First-principles data

Formula; System; Method; Average lateral strain [%]
D022 vanadium trialuminide; +3% uniaxial strain along [110]; r²SCAN; -0.331